Calculations on Lu₃SeS₂ (P-3m1, trigonal) with GAM yield a formation energy of -1.11 eV per atom.
With MACE-MPA-0 (machine-learned potential), we obtain for Ba2In2O5 (P4/mmm) an elastic constant C44 of 37.57 GPa and a Poisson's ratio (Hill average) of 0.344.
With r2SCAN+D3(BJ), we obtain for HfMg₆O₈ (Fm-3m, cubic) a mean electronic relative permittivity of 3.154, a long-wavelength refractive index (mean over directions) of 1.776 and a birefringence (extraordinary less ordinary index) of 0.000.
With DD-r2SCANH, we obtain for KMg4Bi3 (R-3m) a calculated band gap of 0.78 eV.
With evGW0@r2SCAN, we obtain for HgSnCs₂Br₆ (R-3, rhombohedral) (+2.4% (0001) biaxial strain) a calculated smallest direct gap of 2.242 eV.
With PET-MAD-S 1.6 (machine-learned potential), we obtain for In₄ScLuS₈ (C2/m, monoclinic) a volume of 24.1 Å³ per atom.
With rVV10, we obtain for HgVBr₄ (C2/m, monoclinic) (remark: not the ground state) a density of states within about 0.2 eV of the Fermi level of 0.599 states/eV per atom, a spin polarisation near the Fermi level of 75.16 %, a shear modulus (Hill average) of 9.26 GPa, a Young's modulus (Hill average) of 24.61 GPa, a largest spin moment on one atom of 2.406 μB and a Poisson's ratio (Hill average) of 0.329.
Calculations on PtW (Pmma, orthorhombic) with LDA yield a volume of 14.8 Å³ per atom.